Calculated properties

Crystal  Case  Functional  Remark  Result
baddeleyite (zirconium(IV) oxide)  Y substituting for Zr adjacent to La substituting for Zr, charge -1, spin 1/2, about C1 symmetry, nucleus: Zr with 7 O at 2.05 to 2.25 Å, 3.07 Å from the atom with the most spin  DD-PBE0 on HSE06 geometries  this charge is never the stable one; the isotropic part lacks core polarization  ⁹¹Zr anisotropic hyperfine coupling constant b (A∥ = a + 2b) 0.19 MHz
fluorine ingress at the Ni/Si-terminated (111) face of NiSi  cell axes with b < a < c, weakest-bound atom of 10.4 F/nm² adsorbed (8 per cell), the other adatoms kept on the surface, from the most stable site within the top 2.15 Å to the most stable site 2.15–4.3 Å below the surface  rev-vdW-DF2  not checked against measurements; metastable, as a structure with another adatom moved lies lower; the saddle leads to a state with a displaced host atom; not the effective barrier, as the route passes a lower minimum that would trap the atom  saddle-point energy relative to the initial site, ZPE not included 0.23 eV
reaction Mo((CH3)3CN)2Cl2* → Mo((CH3)3CN)2Cl* + Cl* on Mo(110) precovered with 6.8 Cl per nm²  surface cell area 1.75 nm²  RPBE//rev-vdW-DF2  an earlier saddle may be higher; the clean surface's value is doubtful  ETS(covered) − ETS(clean), both relative to the gas phase 3.73 eV
amorphous indium gallium zinc oxide with an atomic ratio of In:Ga:Zn = 10:1:1  O atom (neighbours In at 2.06 Å (which has 5 O), In at 2.10 Å (5 O), In at 2.17 Å (5 O); 2.54 Å from the defect) at an O vacancy (charge 0; the missing O was bonded to 3 In and 1 Ga; nearest metals Ga at 1.5 Å, In at 2.2 Å, In at 2.2 Å, In at 2.8 Å and In at 3.6 Å)  r2SCAN ΔSCF  not checked against measurements; a learned potential made the glass; the structure isn't a minimum in HSE06; includes a lasting rearrangement of the glass  O 1s core-level binding energy shift relative to the O average in the defect-free film -0.07 eV